First-principles data

Ta6C3N (R3) by r²SCAN → lattice constant a 5.402 Å, lattice constant c 15.02 Å
ZrTiS4 (C2/m), Se substituting for S (next to 2 Ti and 1 Zr), 1 in 24 by r2SCAN+D3(BJ) → lattice constant a 13.10 Å, lattice constant b 3.550 Å, lattice constant c 6.149 Å, mean distance from the doped site to its 3 nearest neighbours 2.611 Å, change in volume per atom 0.557 %
UNi2Si2 (Fmmm), Ge substituting for Si, 1 in 12 by GGA-PBEsol → lattice constant a 5.527 Å, lattice constant b 5.527 Å, lattice constant c 9.441 Å, mean distance from the doped site to its 5 nearest neighbours 2.362 Å, change in volume per atom 0.602 %
As2Se3 (arsenic selenide) (C2/m), point defect W_{As} (3-fold site), 1 in every 12 substituted by r2SCAN+rVV10 → lattice constant a 13.58 Å, lattice constant b 3.735 Å, lattice constant c 9.542 Å, mean distance from the doped site to its 3 nearest neighbours 2.536 Å, change in volume per atom -0.311 %